r²SCAN gives a Cu-on-Zn substitution (CuZn) (next to 4 Ca and 4 Sr) in tetragonal ordered Sr0.5Ca1.5Zn [P4mm] (1 in 8) a cell parameter a of 3.746 Å, a cell length c of 13.50 Å, an average nearest-neighbor distance at the 8-coordinate dopant site of 3.184 Å and a relative change in mean atomic volume of -0.802 %. r²SCAN gives Ir substituting for Rh in CaRhN [P42/mmc] (1 in 8) a cell parameter a of 3.730 Å, a cell length c of 7.004 Å, an average nearest-neighbor distance at the 2-coordinate dopant site of 1.838 Å and a relative change in mean atomic volume of 0.327 %. r²SCAN gives trigonal Al4In2P3Sb3 [P3m1] a cell parameter a of 4.210 Å and a cell length c of 20.73 Å. r²SCAN gives Lu substituting for Ca in CaAl4O7 [C2/c] (1 in 4) a cell parameter a of 12.86 Å, a length of lattice vector b of 8.873 Å, a cell length c of 5.441 Å, an average nearest-neighbor distance at the 5-coordinate dopant site of 2.275 Å and a relative change in mean atomic volume of -0.144 %. r²SCAN gives a Ca-on-La substitution (CaLa) in rhombohedral lanthanum iron oxide [R-3c] (25% Ca) a cell parameter a of 5.527 Å, a cell length c of 13.32 Å, an average nearest-neighbor distance at the 9-coordinate dopant site of 2.644 Å and a relative change in mean atomic volume of -3.832 %. r²SCAN gives rhombohedral Pd4Mg3Sb [R-3m] a cell parameter a of 4.524 Å and a cell length c of 22.17 Å. r²SCAN predicts that a Sc-on-Hf substitution (ScHf) in orthorhombic ordered HfTa0.5Nb0.5Ge [Immm] (1 in 10) has a cell parameter a of 3.829 Å, a length of lattice vector b of 3.882 Å, a cell length c of 14.76 Å, an average nearest-neighbor distance at the 5-coordinate dopant site of 2.786 Å and a relative change in mean atomic volume of 0.248 %. r²SCAN predicts that monoclinic MgCa2Ba [C2/m] has a cell parameter a of 8.229 Å, a length of lattice vector b of 8.233 Å and a cell length c of 10.85 Å.